Computed values

| Formula | Symmetry | System | Theory | Remark | Surface energy [J/m2] |
|---|---|---|---|---|---|
| Cu2MgSiTe4 | I-42m, tetragonal | (001) face | DFT (r2SCAN) | - | 0.32 |
| Mn4SiTe2 | I4/mmm | (001) surface | r²SCAN+rVV10 | - | 0.16 |
| Ti4GaB6 | Pmmm, orthorhombic | (010) face | DFT (r2SCAN) | - | 1.78 |
| tau-MnAl | P4/mmm | (201) surface | DFT (r2SCAN) | - | 1.79 |
| Fe2Rh2H | Cmce | (110) surface | DFT (r2SCAN) | - | 2.03 |
| Mo3B | Cmcm, orthorhombic | (011) face | DFT (r2SCAN) | - | 3.03 |
| MgB12H9 | C2/m, monoclinic | (001) face | DFT (r2SCAN) | may be polar | 0.73 |
| Cs4(CN)Br3 | R3m, rhombohedral | (11-23) face | DFT (r2SCAN) | - | 0.15 |